Simulation summary

Task: estimate the r2SCAN result for rhombohedral SrCd2TeO6 (#148) (remark: without LO-TO splitting).
Answer: maximum zone-center phonon frequency (no LO-TO splitting) 716 cm-1

Q: What does PBEsol give for hexagonal Ba3SrGa4Si4 (#187)?
A: The unit-cell edge length c is 4.946 Å, the crystallographic density Dx is 4.889 g/cm³ and the mean nearest-neighbor separation is 2.768 Å.

Task: estimate the r2SCAN result for cubic Rb2LiScF6 (#225) (using the Rb2LiGaF6 cell parameters).
Answer: computed direct gap Eg,dir 7.635 eV

Q: What does MS-B86bl give for magnesium aluminum oxide spinel (ε_biax = -1.6% in the (111) plane)?
A: The computed E_gap is 5.9 eV.

Q: What does r2SCAN give for MnRh2Ga (Fm-3m) (-0.75% uniaxial strain along [001]) (remark: without LO-TO splitting)?
A: The maximum zone-center phonon frequency (no LO-TO splitting) is 246 cm-1.

Q: What does HSE06 give for TaRuCu4 (F-43m)?
A: The formation energy from the elements is 0.0 eV per atom.

Q: What does HSE06 give for rhombohedral zinc tin nitride (#166)?
A: The computed E_gap is 2.0 eV.

Q: What does LDA give for ZrPdAg2 (I4/mmm)?
A: The D(E) averaged from about 0.2 eV below to about 0.2 eV above EF is 0.749 states/eV per atom and the mean Fermi speed is 2.951 10⁵ m/s.

Task: estimate the r2SCAN+D3(BJ)-ATM result for Ag4O3 (I41/amd).
Answer: formation energy from the elements -0.1 eV per atom

Q: What does PBEsol give for InGaTe (P3m1)?
A: The volume per atom is 26 A^3/atom.

Q: What does revTPSS give for monoclinic ScS2 (#12) (using the LuS2 cell parameters)?
A: The computed E_gap is 1.6 eV.

Q: What does PBEsol give for tetragonal BaIrZn3 (#107)?
A: The ρλ figure of merit for basal-plane transport is 15.55 10⁻¹⁶ Ω m², the product of resistivity and electron mean free path along the c direction is 24.16 10⁻¹⁶ Ω m², the νH is 0.379, the longitudinal wave speed cL in a polycrystal is 2.747 km/s, the transverse wave speed cT in a polycrystalline solid is 1.214 km/s and the Debye temperature ΘD from the average sound velocity is 147.9 K.

Task: estimate the SCAN+rVV10 result for monoclinic SiGeS4 (#4).
Answer: directionally averaged hole effective mass (harmonic mean) 1.529 m_e and enthalpy of mixing ΔH_mix from the P21/c end members SiS2 and GeS2 0.006 meV per atom

Q: What does PBEsol give for Lu2SnN (R-3m)?
A: The ρλ figure of merit for basal-plane transport is 15.50 10⁻¹⁶ Ω m², the νH is 0.239, the longitudinal wave speed cL in a polycrystal is 4.340 km/s, the transverse wave speed cT in a polycrystalline solid is 2.542 km/s and the Debye temperature ΘD from the average sound velocity is 317.2 K.

Task: estimate the LDA result for CaMgSe2 (Cmcm).
Answer: CBM effective mass 0.20 m_e

Task: estimate the HSE06 result for trigonal CoCuSn2 (#164).
Answer: formation energy from the elements 0.1 eV per atom